[r2SCAN] baddeleyite-type HfO2, vacant oxygen site adjacent to titanium at the hafnium position, 3-fold Hf-coordinated O site, mean distance 2.08 Å, total magnetic moment 2 μB for q = 0 and 1 μB for q = -1, metastable configuration for q = -1 (remark: the spin is unsure; such barriers missed their lab check, and real ones can be far lower): classical capture barrier from the configuration-coordinate curves (electron capture at charge 0) = 0.00 eV, Marcus capture barrier (electron capture at charge 0) = 0.00 eV